{"formula": "perovskite SrMoO₃", "sg": "Pm3̄m, #221", "xc": "DFT (r2SCAN)", "ρ [g/cc]": 6.07, "cohesive energy per atom [eV atom⁻¹]": 5.81, "DOS at EF [per eV per atom]": 0.285, "expt.": "density = 6.12 g/cm³ (perovskite, from unit-cell volume)"}
{"formula": "TaMnGe", "sg": "P6̄2m, #189", "xc": "DFT (r2SCAN)", "ρ [g/cc]": 11.40, "energy above the convex hull of competing phases [meV atom⁻¹]": -35, "cohesive energy per atom [eV atom⁻¹]": 5.36, "DOS at EF [per eV per atom]": 0.40}
{"formula": "Ag₂HgSnTe₂Se₂", "sg": "P1, #1", "case": "nonmagnetic calculation", "xc": "r²SCAN+rVV10", "ρ [g/cc]": 6.49, "cohesive energy per atom [eV atom⁻¹]": 2.82}
{"formula": "CsCl-type LiPd", "sg": "Pm3̄m, #221", "xc": "DFT (PBEsol)", "ρ [g/cc]": 7.42, "energy above the convex hull of competing phases [meV atom⁻¹]": 42, "DOS at EF [per eV per atom]": 0.38}